Simulation summary

cubic Ta₃W₅ in Im3̄m by PET-MAD-S 1.6 (machine-learned potential) => longitudinal speed of sound in a polycrystal 4.094 km/s, transverse speed of sound in a polycrystal 2.116 km/s, elastic Debye temperature 276.4 K